First-principles data

Calculations on Mg2MnSbN (P4/mmm) (transition: Néel) with r2SCAN linear response, Monte Carlo yield a Néel temperature from linear-response theory of 296 K.